With Stillinger-Weber (force field), we obtain for ZnCdSSe (space group I212121) a mixing energy relative to Cd2SSe and Zn2SSe in the P-4m2 structure of 9.672 meV/atom. With PBE+D3(BJ), we obtain for Zn3CdS2Se2 (space group Fmm2) (remark: doubtful: it includes the strain energy of another functional's geometry) a mixing energy relative to Cd2SSe and Zn2SSe in the P-4m2 structure of 7.552 meV/atom.